orthorhombic TiNiPd<sub>2</sub> (F222)
functional: PET-OMat-S (machine-learned potential)
frequency of the highest optical mode at Γ in the computed cell: 222.3 cm^-1
mixing energy relative to TiPd<sub>3</sub> and TiNi<sub>3</sub> in the I4/mmm structure: 33.76 meV atom⁻¹

monoclinic Cu<sub>3</sub>TaSe<sub>2</sub>STe (Cm)
functional: DFT-r2SCAN
frequency of the highest optical mode at Γ in the computed cell: 403.4 cm^-1
mixing energy relative to Cu<sub>3</sub>TaS<sub>3</sub>Te and Cu<sub>3</sub>TaSe<sub>3</sub>Te in the R3m structure: -0.546 meV atom⁻¹

monoclinic AlIn<sub>2</sub>BNP<sub>3</sub> (Cm)
functional: DFT-r2SCAN
frequency of the highest optical mode at Γ in the computed cell: 834.8 cm^-1
mixing energy relative to Al<sub>3</sub>BNP<sub>3</sub> and In<sub>3</sub>BNP<sub>3</sub> in the Cm structure: -44.51 meV atom⁻¹

tetragonal MgAgAuGeS<sub>4</sub> (I-4)
functional: MACE-MPA-0 (machine-learned potential)
frequency of the highest optical mode at Γ in the computed cell: 323.9 cm^-1

tetragonal SnPbSeTe (P4/nmm)
functional: rVV10
frequency of the highest optical mode at Γ in the computed cell: 113.7 cm^-1

tetragonal CoRu<sub>3</sub>Pd<sub>4</sub>Si<sub>4</sub> (I-42m)
functional: DFT-r2SCAN
remark: doubtful: the result may have an error that comes from the set-up or the analysis
frequency of the highest optical mode at Γ in the computed cell: 417.6 cm^-1

monoclinic Y<sub>4</sub>Te<sub>3</sub>Se<sub>2</sub>S<sub>2</sub> (C2)
functional: DFT-PBEsol
frequency of the highest optical mode at Γ in the computed cell: 264.3 cm^-1

RbLi₂BiBr₅Cl (P1)
functional: DFT-r2SCAN
frequency of the highest optical mode at Γ in the computed cell: 259.4 cm^-1
mixing energy relative to RbLi<sub>2</sub>BiCl<sub>6</sub> and RbLi<sub>2</sub>BiBr<sub>6</sub> in the R-3 structure: 0.038 meV atom⁻¹